| formula | space group | case | method | remark | calculated electronic band gap [eV] |
|---|---|---|---|---|---|
| CaMgIn | Pnma | (001) surface, 8.7 Å film | hybrid DFT (HSE06) | - | 0.00 |
| Ga2SeS | P2/m | sheet, 1 layer | evGW0@r2SCAN | - | 4.25 |
| Na3SbO4 | P4122 | - | PBEsol+D3(BJ) | - | 2.39 |
| BrCs2I3Sn(1 0 0) surface | Immm | film 8.6 angstroms in thickness | hybrid DFT (HSE06) | - | 1.88 |
| Cd4ZnS4Te | R3m | - | HISS+SOC | - | 0.54 |
| CaNbBi2O8 | Cmmm | (010) surface, 7.1 Å film | HSE12 | - | 0.00 |
| Ca2MgRh3 | P63/mmc | (10-10) surface, 9.5 Å film | DFT-PBEsol | - | 0.00 |
| Au4BaSr(1 0 0) surface | Immm | film 7.1 angstroms in thickness | hybrid DFT (HSE06) | - | 0.00 |
| FeF2 | - | (001) film, about 10 Å thick, with Cl for the outermost F | hybrid DFT (HSE06) | - | 3.19 |
| VRh | P4/mmm | (110) surface, 15.3 Å film | DFT (r2SCAN) | - | 0.00 |
| Nb2TaW3 | P4/mmm | - | DFT (r2SCAN) | - | 0.00 |
| O4WZn2(0 0 1) surface | C2/c | film 10.8 angstroms in thickness | hybrid DFT (HSE06) | doubtful: this method may have relaxed the cell to another structure than the given one | 2.62 |
| Cs4IrO4(0 1 0) surface | C2/m | film 13.3 angstroms in thickness | HSEsol | - | 1.81 |
| CdPb4SSe2Te2 | Cm | - | r2SCAN+rVV10 | - | 0.86 |
| Ta3Se4 | P63/m | - | hybrid DFT (HSE06) | - | 0.00 |
| CNb2Se2 | C2/m | - | HSE06+D3(BJ) | - | 0.00 |